{"formula": "Zr₂Sn", "sg": "#139", "xc": "r2SCAN", "heat of formation [eV per atom]": -0.5}